Crystal; Case; Method; Remark; Result
rutile phase of TiO2; (101) epilayer at 25% of the lattice-matching strain for WO2, SG P1; DD-PBE0 on r2SCAN+rVV10 geometries; "not checked against measurements; its symmetry isn't settled"; calculated energy band gap 3.0 eV
bilayer of α-In2Se3-type Ga2Se3 (fourfold side down) in AbBcA CbBaC stacking; stacking listed bottom to top, anions in uppercase; HSE06 on r2SCAN+rVV10 geometries; not checked against measurements; calculated energy band gap 0.6 eV
polar orthorhombic (Pca21) Hf0.5Zr0.5O2 with Y on 6.25% of the cation sites and compensating vacancies on 1.56% of the O sites; (001) epitaxial film, biaxial strain of +2%, alloy modelled by one Hf15Zr15Y2O63 SQS, spatially uniform switching via a tetragonal structure; HSE06 on r2SCAN+rVV10 geometries; the tetragonal structure is no minimum here, so the path may pass by others; calculated energy band gap (at the transition state) 5.3 eV
polar orthorhombic (Pca21) ZrO2 with Ca on 3.12% of the cation sites and compensating vacancies on 1.56% of the O sites; (111) film, +1% epitaxial strain, one Zr31CaO63 SQS supercell; HSE06 on r2SCAN+rVV10 geometries; not checked against measurements; calculated energy band gap (counting any defect levels) 5.0 eV